r2SCAN + T-matrix and Boltzmann transport predicts that the O vacancy in zinc indium gallium oxide (ZnInGaO4) (#160) (ordered configuration, O site (3 Ga, 1 Zn neighbors), charge state q = 0, n_def = 1 × 10²⁰ cm⁻³, T = 300 K, BTE-RTA) (remark: this method missed its lab check; the real, disordered material conducts heat much less well; a lower structure may have been missed; this charge state may not be the stable one) has a phonon mean free path (below which 50% of the heat is carried) of 210 nm.